Simulation summary

We ran RPBE on a substitutional Si dopant adjacent to a substitutional Si dopant in diamond-cubic Ge (#227) (at the measured lattice, charge 0, D3d symmetry) and found that its Si–Si bond length at the defect (64-site supercell, single k-point) is 2.360 Å.